Calculated properties

Hf1 O2 in P2_1/c, baddeleyite structure, axes a < b < c, β = 100°, in compression along [100], other stresses relaxed / GGA-PBEsol / compressive Cauchy stress at a compressive strain of 0.8%: 1.76 GPa / compressive Cauchy stress at a compressive strain of 2%: 4.29 GPa / compressive Cauchy stress at a compressive strain of 4%: 8.11 GPa / compressive Cauchy stress at a compressive strain of 6%: 11.4 GPa / compressive Cauchy stress at a compressive strain of 8%: 13.8 GPa / compressive Cauchy stress at a compressive strain of 10%: 15.2 GPa
Al1 Ni1 in Pm-3m, in compression along [100], other stresses relaxed / RPBE / compressive Cauchy stress at a compressive strain of 0.8%: 0.80 GPa / compressive Cauchy stress at a compressive strain of 2%: 2.12 GPa / compressive Cauchy stress at a compressive strain of 4%: 4.79 GPa / compressive Cauchy stress at a compressive strain of 6%: 8.08 GPa / compressive Cauchy stress at a compressive strain of 8%: 12.1 GPa / compressive Cauchy stress at a compressive strain of 10%: 17.0 GPa
Si2 W1 in I4/mmm, C11b structure, in compression along [001], other stresses relaxed / r²SCAN (remark: past the first instability in r2SCAN) / compressive Cauchy stress at a compressive strain of 18%: 170.2 GPa / compressive Cauchy stress at a compressive strain of 20%: 202.9 GPa / compressive Cauchy stress at a compressive strain of 22%: 243.9 GPa / compressive Cauchy stress at a compressive strain of 24%: 291.3 GPa / compressive Cauchy stress at a compressive strain of 26%: 344.6 GPa / compressive Cauchy stress at a compressive strain of 28%: 402.9 GPa
C in Fd-3m, in compression along [110], other stresses relaxed / r²SCAN / compressive Cauchy stress at a compressive strain of 12%: 208.6 GPa / compressive Cauchy stress at a compressive strain of 14%: 258.8 GPa / compressive Cauchy stress at a compressive strain of 16%: 314.2 GPa / compressive Cauchy stress at a compressive strain of 18%: 375.6 GPa / compressive Cauchy stress at a compressive strain of 20%: 436.3 GPa / compressive Cauchy stress at a compressive strain of 22%: 482.5 GPa
Al1 Ru1 in Pm-3m, in compression along [111], other stresses relaxed / r²SCAN (remark: past the first instability in r2SCAN) / compressive Cauchy stress at a compressive strain of 24%: 231.6 GPa / compressive Cauchy stress at a compressive strain of 26%: 278.7 GPa / compressive Cauchy stress at a compressive strain of 28%: 336.3 GPa / compressive Cauchy stress at a compressive strain of 30%: 406.0 GPa
Si in Fd-3m, in compression along [110], other stresses relaxed / r²SCAN / compressive Cauchy stress at a compressive strain of 12%: 22.9 GPa / compressive Cauchy stress at a compressive strain of 14%: 24.9 GPa / compressive Cauchy stress at a compressive strain of 15%: 24.5 GPa / compressive Cauchy stress at a compressive strain of 16%: 23.7 GPa
Ni1 Si1 in Pnma, MnP-type structure, axes b < a < c, in compression along [010], other stresses relaxed / r²SCAN (remark: not well converged with the k-mesh, so an early peak may not be real) / compressive Cauchy stress at a compressive strain of 0.8%: 0.69 GPa / compressive Cauchy stress at a compressive strain of 2%: 1.62 GPa / compressive Cauchy stress at a compressive strain of 3%: 2.39 GPa / compressive Cauchy stress at a compressive strain of 4%: 3.12 GPa / compressive Cauchy stress at a compressive strain of 4.5%: 3.01 GPa / compressive Cauchy stress at a compressive strain of 5%: 2.71 GPa
Rh in Fm-3m, in compression along [100], other stresses relaxed / RPBE / compressive Cauchy stress at a compressive strain of 0.8%: 2.33 GPa / compressive Cauchy stress at a compressive strain of 2%: 5.87 GPa / compressive Cauchy stress at a compressive strain of 4%: 11.7 GPa / compressive Cauchy stress at a compressive strain of 6%: 17.2 GPa / compressive Cauchy stress at a compressive strain of 8%: 22.2 GPa / compressive Cauchy stress at a compressive strain of 10%: 26.2 GPa